Computed values

[hybrid DFT (HSE06)] V_O–2H complex near the a-SiO₂/a-InGaZnO₄ interface in model 2, 0.5 angstroms inside the InGaZnO₄ (amorphous) from interface 1 (remark: one site in one model; includes a wider rearrangement of the stack; a lower structure may be missing; not checked against measurements): binding energy (positive if bound) relative to 2 separate atoms of interstitial H 5.0 Å into the amorphous SiO₂, Fermi level at the CBM of amorphous InGaZnO₄ = 2.14 eV